Calculated properties

r²SCAN+U gives calcium iron oxide (Ca4Fe9O17) [P1] (remark: the magnetic order is undecided) a net moment of 0.00 μB per atom.
DFT (r2SCAN) gives the Mg-Cu compound Mg4Cu [C2/m] a net moment of 0.00 μB per atom.
optB86b-vdW gives Sb2S [Pmmn] a volume of 31.5 Å³ per atom.
DFT (r2SCAN) gives the Cs-Na-Hg compound CsNa5Hg3 [Cmcm] a volume of 35.1 Å³ per atom.